- NbMoSeTe3 in P3m1, -3% biaxial strain in the (0001) plane: r²SCAN+rVV10 lowest optical phonon at the zone centre (negative if imaginary) 23.03 cm⁻¹
- Al3Ga3InSb7 in R3m: PET-OMAD-S (machine-learned potential) formation energy -0.11 eV/atom
- GaHfRhRu in F-43m, +1.5% biaxial strain in the (001) plane: PBEsol density of states within about 0.2 eV of the Fermi level 0.106 states/eV per atom, energy relative to the unstrained cell 7.620 meV/atom, mean in-plane stress, positive in tension 5.433 GPa
- Pt3AuZn4 in P4/mmm: PET-MAD-S 1.6 (machine-learned potential) volume 14.6 Å³/atom
- blue gold (AuIn2), -0.75% uniaxial strain along [110]: CHGNet 0.3.0 (machine-learned potential) (remark: without LO-TO splitting) highest zone-center phonon frequency 69 cm-1
- Cd3Se4Sn in I-42m: r²SCAN+SOC volume 31.0 Å³/atom
- LiO4SbZn in I-4: SevenNet-l3i5+D3(BJ) (machine-learned potential) formation energy -1.47 eV/atom
- ClIRb in Cm: HISS volume 46.6 Å³/atom
- CuNiRu2 in R-3m: PBEsol volume 12.3 Å³/atom
- Cd3Hg2Se5 in I-4m2, +1% uniaxial strain along [100]: PBEsol theoretical band gap 0.00 eV
- antiperovskite AuCa3N: SOGGA lowest optical phonon at the zone centre (negative if imaginary) 72.91 cm⁻¹
- zinc-blende BeSe in F-43m, at 20 GPa: PBEsol+D3(BJ) static dielectric constant 7.2